compound & space group & theory & result & expt. \\
\hline
Li2EuGeS4 & I-42m & DFT-PBE & spin moment at the Eu site 6.82 Bohr magnetons & - \\
rock-salt EuO & - & revPBE+D3 & spin moment at the Eu site 6.58 Bohr magnetons & ordered moment = 6.9 μB (rock salt, for Eu) \\
K2EuSiSe5 & P21/c, #14 & LAK & spin moment at the Eu site 6.90 Bohr magnetons & - \\
scheelite-type EuWO4 & - & PBE+U & spin moment at the Eu site 6.46 Bohr magnetons; spin moment at the W site 0.34 Bohr magnetons & - \\
EuOs4Sb12 & Im-3, #204 & DFT-HSE06 & spin moment at the Eu site 6.97 Bohr magnetons; spin moment at the Os site 0.00 Bohr magnetons & - \\
perovskite EuMnO3 & - & vdW-DF2 & spin moment at the Eu site 6.28 Bohr magnetons; spin moment at the Mn site 2.87 Bohr magnetons & - \\
EuMg2Sb2 & P-3m1, #164 & PBE+D3 & spin moment at the Eu site 6.84 Bohr magnetons & - \\
tetragonal EuVO4 & I41/amd, #141 & revPBE+D3 & spin moment at the Eu site 6.00 Bohr magnetons & - \\
EuIr2Si2 & I4/mmm, #139 & DFT-PBEsol & spin moment at the Eu site 6.57 Bohr magnetons & - \\
Eu2W3O12 & C2/c, #15 & r²SCAN+rVV10 & spin moment at the Eu site 5.94 Bohr magnetons & - \\
EuZn2P2 & P-3m1, #164 & PBE+D3 & spin moment at the Eu site 6.69 Bohr magnetons & - \\
EuF3 & Pnma, #62 & optB88-vdW & spin moment at the Eu site 5.94 Bohr magnetons & - \\